Computed values

Compound; Space group; Functional; Result
Sr3Ca7Au4; C2/m; DFT-r2SCAN; "mean Bader atomic volume of strontium 25.2 Å^3; mean Bader atomic volume of calcium 21.8 Å^3; mean Bader atomic volume of gold 58.3 Å^3"
NiFe2I6Br2; P-3, no. 147; r²SCAN+U+rVV10; mean atomic volume 37 Å^3/atom
Bi2MnGeS6; R3; r²SCAN shifted to the HSE06 gap; "refractive index for 589 nm light polarised normal to the c axis 3.04; refractive index nc at 589 nm 2.97"
CaRhAs; P-62m, no. 189; DFT-r2SCAN; "free-carrier plasma frequency 3.80 eV; rms Fermi velocity ⟨v_F²⟩^(1/2) 7.10 ×10⁵ m/s; ρλ 25.1 ×10⁻¹⁶ Ω m²; minimum plasma energy ħω_p 0.97 eV; largest principal plasma frequency 6.44 eV; product of bulk resistivity and mean free path (ρ0λ) along the optimal axis 8.85 ×10⁻¹⁶ Ω m²"